Simulation summary

formula; symmetry; case; functional; critical temperature for disordering predicted by a machine-learned interatomic potential's cluster expansion [K]; complete disordering temperature (MLIP-based cluster expansion) [K]; fraction of antisite defects at 1000 K (ML potential cluster expansion) [%]; chemical ordering energy from a cluster expansion fitted to a machine-learning potential [meV per atom]
triclinic Cu2 S3 Se1 Si1 Zn1; P1; pair: Cu Zn; PET-MAD, in a cluster expansion on structures that the potential relaxed and DFT didn't; 430; 910; 60.7; 13
tetragonal N5 Sc1 Zr4; I4/m; pair: Sc Zr; PET-MAD, in a cluster expansion on structures that the potential relaxed and DFT didn't; 130; 130; 80; 5
orthorhombic Fe1 Zn2; Cmcm; -; PET-OMATPES, in a cluster expansion on structures that the potential relaxed and DFT didn't; 830; 850; 66.7; 48
L12 MnPd3; -; pair: Mn Pd; PET-OMATPES, in a cluster expansion on structures that the potential relaxed and DFT didn't; 1070; 1090; 11.3; 71